Simulation summary

When Li2(NH3)Te in P3m1, No. 156 is calculated with vdW-DF3-opt2, the volume is 16.0 A^3/atom.
When cryolite-type Na3CuF6 in P21/c, No. 14 is calculated with r²SCAN+U (remark: the magnetic order is undecided), the magnetization M is 0.20 μB per atom.